{"compound": "amorphous InGaZnO4 (cooled at 270 K/ps)", "system": "Zn atom (bonded to 4 O at 1.88 to 2.47 Å), defect-free, quenched sample 3", "method": "DFT-r2SCAN", "remark": "such values missed their lab check; a learned potential made the glass", "⁶⁷Zn quadrupole coupling C_Q (eQV_zz/h) [MHz]": 44.9, "asymmetry parameter η of the electric field gradient tensor": 0.49}
{"compound": "amorphous 1:1:4 indium-gallium-zinc oxide", "system": "Zn atom (bonded to 4 O; 3.37 Å from the defect) at an O vacancy (charge 0; the missing O was bonded to 1 Ga and 2 Zn; nearest metals Ga at 1.5 Å, Zn at 1.7 Å, Zn at 1.7 Å, Zn at 3.4 Å and Zn at 3.4 Å)", "method": "LAK on r2SCAN geometries", "remark": "such values missed their lab check; a learned potential made the glass", "⁶⁷Zn quadrupole coupling C_Q (eQV_zz/h) [MHz]": -19.2}